At the HSEsol level, AgAlTeSe in I212121 shows a calculated energy gap of 1.99 eV. According to r²SCAN+U, LaCoO3 in Cm has a magnetic moment of 0.00 μB per atom. In experiments on LaCoO3 (phase not stated), the saturation moment per atom is 0.12 μB (10 K, tensile-strained epitaxial film on LSAT(110), magnetization curve). According to r²SCAN, rhombohedral ZnB2O4 in R-3 has a formation enthalpy of -2.27 eV per atom. At the r²SCAN+U level, tetragonal SrLaCrO4 in I4mm shows a mass per unit volume of 6.11 g/cm3. According to r²SCAN, rhombohedral Tl3La2Br15 in R32 has a mass per unit volume of 2.70 g/cm3, an energy relative to competing phases of 53 meV per atom and a cohesive energy of 2.93 eV per atom. According to r²SCAN, TiRhGe in Pnma has a magnetic moment of 0.00 μB per atom. According to r²SCAN+rVV10, hexagonal Cs3Cr3Te4 in P6_3/m has a magnetic moment of 0.00 μB per atom. At the r²SCAN level, hexagonal ThCoP in P6_3/mmc shows a cell volume per atom of 18.0 Å3/atom. According to r²SCAN+rVV10, trigonal Mg2HgSb2 in P3m1 has a cell volume per atom of 26.0 Å3/atom. At the HSE06 level, triclinic As3O4F in P1 shows a calculated min. direct gap of 4.80 eV. At the HSE06 level, orthorhombic TlHfF5 in Amm2 shows a calculated energy gap of 3.81 eV. According to r²SCAN+U, monoclinic MnScTiO4 in C2/c has a cell volume per atom of 12.0 Å3/atom. According to PBE, IrSiO4 in P-421m has a formation enthalpy of -1.61 eV per atom. According to r²SCAN, Pa2Mo2O11 in Cmm2 has a mass per unit volume of 3.95 g/cm3, an energy relative to competing phases of 63 meV per atom and a cohesive energy of 6.49 eV per atom. At the r²SCAN level, tetragonal YMg2Rh4Bi in P4/mmm shows a formation enthalpy of -0.58 eV per atom. At the the Bethe-Salpeter equation (on r²SCAN's bands) level, tetragonal KH2AsO4 shows a lowest singlet exciton binding energy from the Bethe–Salpeter equation of 1.542 eV, an energy separation from S1 to the first bright excitonic state of 453 meV, a total oscillator strength of the lowest bright exciton of 0.43 per nm³, a lowest bright exciton oscillator strength for optimally polarised light of 1.3 per nm³ and a singlet–triplet exchange splitting of the lowest exciton of 457.3 meV. According to HSE06, pyrochlore Lu2Hf2O7 in Fd-3m has a calculated min. direct gap of 4.29 eV, a calculated fundamental gap including spin–orbit effects of 4.23 eV, a mass per unit volume of 9.72 g/cm3 and an energy relative to competing phases of 80 meV per atom. Measurements on Lu2Hf2O7 (defect-fluorite, Fm-3m) find a density of 9.95 g/cm³. At the r²SCAN level, hexagonal Th2AgAl3 in P6/mmm shows a formation enthalpy of -0.40 eV per atom. According to r²SCAN, tetragonal Li2ScTl in P4/nmm has a formation enthalpy of -0.26 eV per atom. At the r²SCAN level, monoclinic BaSc(BO3)(CO3) in P2_1/m shows a shear modulus of 42 GPa and an elastic modulus of 109 GPa. According to r²SCAN, monoclinic KNaMgO2 in C2/c has a mass per unit volume of 2.60 g/cm3, an energy relative to competing phases of 8 meV per atom and a cohesive energy of 3.81 eV per atom. According to r²SCAN+rVV10, trigonal Cs3KHgSe3 in P31c has an energy relative to competing phases of 37 meV per atom. According to r²SCAN, tetragonal Li3TlP2 in I-42d has a cell volume per atom of 18.7 Å3/atom. According to r²SCAN, tetragonal CoMn2O6 in P4_2/mnm has a magnetic moment of 0.00 μB per atom.